DFT results

r2SCAN+rVV10 with HSE06 band edges gives Co(0001) on MgO(001) (rock salt structure) an n-type SBH of 3.46 eV. r2SCAN+rVV10 with HSE06 band edges gives Cmcm CaTi2O4(021) on F-43m AlSb(110) (remark: this method failed a lab check: a barrier's change between two metals on one substrate) an n-type SBH of 0.92 eV and a p-type SBH of 0.63 eV. r2SCAN with HSE06 band edges gives the interface between ruthenium dioxide and InAlP$_2$(001) (remark: this method failed a lab check: a barrier's change between two contacts on one III–V crystal; this method failed a lab check: a barrier's change between two nitrides or other such compounds on Si or Ge) an n-type SBH of 1.41 eV and a p-type SBH of 0.82 eV. r2SCAN+rVV10 with HSE06 band edges predicts that the β-gallia-structured gallium oxide (100)/CuPd(110) interface has an n-type SBH of 0.81 eV. r2SCAN with HSE06 band edges predicts that the interface between zirconium monogermanide and SiGe(100) has an n-type SBH of 0.74 eV and a p-type SBH of 0.30 eV. r2SCAN with HSE06 band edges predicts that the interface between antimony and aluminum nitride (0001) (remark: this method failed its lab check) has an n-type SBH of 2.52 eV and a p-type SBH of 3.08 eV. r2SCAN+rVV10 with HSE06 band edges predicts that the cobalt(0001) (P6$_3$/mmc)/indium arsenide (110) (F$\bar{4}$3m) interface (remark: this method failed a lab check: a barrier's change between two metals on one substrate) has an n-type SBH of -0.50 eV and a p-type SBH of 0.79 eV. r2SCAN+rVV10 with HSE06 band edges predicts that the thallium(0001)/1L-MoSSe (S side down) contact (remark: this method failed a lab check: a barrier's change between two contacts, against spectra) has an n-type SBH of 0.176 eV and a p-type SBH of 1.771 eV. r2SCAN+rVV10 with HSE06 band edges gives the aluminum(111) (Fm$\bar{3}$m)/sodium selenide (111) (Fm$\bar{3}$m) interface (remark: this method failed a lab check: a barrier's change between two metals on one substrate) an n-type SBH of 0.94 eV and a p-type SBH of 2.01 eV. r2SCAN+rVV10 with HSE06 band edges predicts that the cobalt(0001) (P6$_3$/mmc)/indium nitride (0001)A (P6$_3$mc) interface (remark: this method failed a lab check: a barrier's change between two metals on one substrate) has an n-type SBH of -0.24 eV and a p-type SBH of 0.92 eV. r2SCAN with HSE06 band edges gives Ti3Pt5 on AlN(0001) (remark: this method failed its lab check) an n-type SBH of 2.88 eV and a p-type SBH of 2.73 eV. r2SCAN+rVV10 with HSE06 band edges predicts that the ytterbium disilicide (10$\bar{1}$1) (P6/mmm)/aluminum arsenide (110) (F$\bar{4}$3m) interface (remark: this method failed a lab check: a barrier's change between two metals on one substrate) has an n-type SBH of 1.19 eV and a p-type SBH of 0.79 eV. r2SCAN with hybrid band edges gives a-Sr$_{0.8}$Nb$_{0.2}$O$_{1.3}$ deposited on 4H-SiC (remark: a learned potential made the glass; this method failed a lab check: barrier for electrons) a conduction-band offset (Sr$_{0.8}$Nb$_{0.2}$O$_{1.3}$ minus 4H-SiC) of -0.341 eV. r2SCAN+rVV10 with HSE06 band edges gives Cd(0001) on HfO2(210) (polar orthorhombic hafnia structure) an n-type SBH of 2.28 eV. r2SCAN+rVV10 with HSE06 band edges gives the lanthanum monotelluride (100) (Fm$\bar{3}$m)/lanthanum aluminate (11$\bar{2}$0) (R$\bar{3}$c) interface (remark: this method failed a lab check: a barrier's change between two metals on one substrate) an n-type SBH of 0.67 eV and a p-type SBH of 4.58 eV. r2SCAN with hybrid band edges gives amorphous Ba0.9La0.1O1.05 on GaN (remark: a learned potential made the glass; this method failed a lab check: barrier for electrons) a conduction-band offset (Ba$_{0.9}$La$_{0.1}$O$_{1.05}$ minus GaN) of 0.854 eV. Experimentally, In on ZnTe has a Schottky barrier for holes of 1 eV (film, 1e+18 carriers per cm³, p-type, N-doped, diode ideality factor near 2, capacitance-voltage). r2SCAN with HSE06 band edges predicts that In on ZnTe(110) (remark: this method failed a lab check: a barrier's change between two contacts on one III–V crystal; this method failed a lab check: a barrier's change between two nitrides or other such compounds on Si or Ge) has an n-type SBH of 0.98 eV and a p-type SBH of 0.98 eV. r2SCAN+rVV10 with HSE06 band edges gives the Co$_2$AlSi$_2$(0001) (P$\bar{3}$m1)/silver gallium sulfide (101) (I$\bar{4}$2d) interface (remark: this method failed a lab check: a barrier's change between two metals on one substrate) an n-type SBH of 0.64 eV and a p-type SBH of 1.64 eV. r2SCAN with HSE06 band edges gives the interface between tantalum disilicide and silicon(111), with Ge segregated at the interface (remark: this method failed its lab check) an n-type SBH of 0.48 eV and a p-type SBH of 0.63 eV. r2SCAN with HSE06 band edges gives TaC on 6H-SiC(000-1) (remark: this method failed its lab check) an n-type SBH of 0.07 eV and a p-type SBH of 2.83 eV. r2SCAN with HSE06 band edges predicts that the interface between Ag$_3$In and silicon(110) (remark: this method failed its lab check) has an n-type SBH of 0.74 eV and a p-type SBH of 0.38 eV. r2SCAN with HSE06 band edges gives the interface between niobium monosulfide and silicon(110) (remark: this method failed its lab check) an n-type SBH of 0.09 eV and a p-type SBH of 1.03 eV. r2SCAN+rVV10 with HSE06 band edges gives the tin(110) (I4$_1$/amd)/strontium disulfide (112) (I4/mcm) interface (remark: this method failed a lab check: a barrier's change between two metals on one substrate) an n-type SBH of 1.28 eV and a p-type SBH of 1.10 eV. r2SCAN with HSE06 band edges gives Cr3Si on BeTe(001) (remark: this method failed a lab check: a barrier's change between two contacts on one III–V crystal; this method failed a lab check: a barrier's change between two nitrides or other such compounds on Si or Ge) an n-type SBH of 2.30 eV and a p-type SBH of 0.10 eV.